First-principles data

LAK on r2SCAN geometries run on 3C polytype of SiC (F-43m) with aluminum substituting for 3.12% of the carbon at a dopant density of 1.5×10²¹ cm⁻³, periodic array of neutral dopants, at the undoped r2SCAN lattice, no spin-orbit coupling (remark: not checked against measurements; one dopant per cell can't show mixed charge states) finished: number of delocalized host-band carriers per dopant atom = 0.00
r2SCAN run on Tl-doped InGaZnO4 (R3m, 25% of In sites substituted, 3.1×10²¹ cm⁻³), crystal with Ga and Zn in separate layers, periodic array of neutral dopants, at the undoped r2SCAN lattice, no spin-orbit coupling (remark: not checked against measurements) finished: number of delocalized host-band carriers per dopant atom = 0.00
r2SCAN run on InGaZnO4 (R3m) with Ca on 11.1% of the Zn sites (1.4×10²¹ cm⁻³), crystal with Ga and Zn in separate layers, periodic array of neutral dopants, at the undoped r2SCAN lattice, no spin-orbit coupling (remark: not checked against measurements) finished: number of delocalized host-band carriers per dopant atom = 0.00
r2SCAN run on c-Si (Fd-3m) containing 1.5×10²¹ N atoms per cm³ on lattice sites (3.12 at.%), periodic array of neutral dopants, at the undoped r2SCAN lattice, site symmetry 3m, no spin-orbit coupling (remark: not checked against measurements; another form is close in energy, and other methods may prefer it; one dopant per cell can't show mixed charge states) finished: number of delocalized host-band carriers per dopant atom = 0.00
r2SCAN run on InGaZnO4:Ca (R3m) at a doping concentration of 7.7×10²⁰ cm⁻³ (6.25% of Zn replaced), crystal with Ga and Zn in separate layers, periodic array of neutral dopants, at the undoped r2SCAN lattice, no spin-orbit coupling (remark: not checked against measurements) finished: number of delocalized host-band carriers per dopant atom = 0.00
r2SCAN run on Al-doped InGaZnO4 (R3m, 11.1% of Ga sites substituted, 1.4×10²¹ cm⁻³), crystal with Ga and Zn in separate layers, periodic array of neutral dopants, at the undoped r2SCAN lattice, no spin-orbit coupling (remark: not checked against measurements) finished: number of delocalized host-band carriers per dopant atom = 0.00
TASK on r2SCAN geometries run on nitrogen-doped silicon (Fd-3m) with a substitutional dopant concentration of 3.9×10²⁰ cm⁻³ (0.781 at.%), periodic array of neutral dopants, at the undoped r2SCAN lattice, site symmetry 3m, no spin-orbit coupling (remark: not checked against measurements; another form is close in energy, and other methods may prefer it; one dopant per cell can't show mixed charge states) finished: number of delocalized host-band carriers per dopant atom = 0.00
LAK on r2SCAN geometries run on P42/mnm SnO2 containing 8.6×10²⁰ Zr atoms/cm³ in place of 3.12% of the Sn atoms, periodic array of neutral dopants, at the undoped r2SCAN lattice, no spin-orbit coupling (remark: not checked against measurements) finished: number of delocalized host-band carriers per dopant atom = 0.00
TASK on r2SCAN geometries run on 3C-SiC (F-43m) at a substitutional N doping level of 7.6×10²⁰/cm³ (1.56% of Si sites), periodic array of neutral dopants, at the undoped r2SCAN lattice, site symmetry 3m, no spin-orbit coupling (remark: not checked against measurements; one dopant per cell can't show mixed charge states) finished: number of delocalized host-band carriers per dopant atom = 0.00
TASK on r2SCAN geometries run on N-doped SiGe (F-43m, 8.7×10²⁰ cm⁻³, 3.7% of Ge sites substituted), ordered alloy, periodic array of neutral dopants, at the undoped r2SCAN lattice, site symmetry 3m, no spin-orbit coupling (remark: not checked against measurements; another form is close in energy, and other methods may prefer it; one dopant per cell can't show mixed charge states) finished: number of delocalized host-band carriers per dopant atom = 0.00
r2SCAN run on SnO2 (tetragonal, P42/mnm) with 6.25% Ti occupancy of the Sn site (1.7×10²¹ cm⁻³), periodic array of neutral dopants, at the undoped r2SCAN lattice, no spin-orbit coupling (remark: not checked against measurements) finished: number of delocalized host-band carriers per dopant atom = 0.00
TASK on r2SCAN geometries run on SiGe (F-43m) with Pb on 3.12% of the Si sites (7.3×10²⁰ cm⁻³), ordered alloy, periodic array of neutral dopants, at the undoped r2SCAN lattice, no spin-orbit coupling (remark: not checked against measurements) finished: number of delocalized host-band carriers per dopant atom = 0.00